First-principles data

Compound  Space group  Case  Theory  Result
Ta2SbO6F  Imma  -  r2SCAN  theoretical density 7.03 g/cm^3; energy relative to competing phases 166 meV per atom; energy of cohesion 6.20 eV atom⁻¹
α-barium pentafluoroaluminate  -  start: HSE06  derived from G₀W₀@HSE06  band gap increase from HSE06 to G0W0 2.94 eV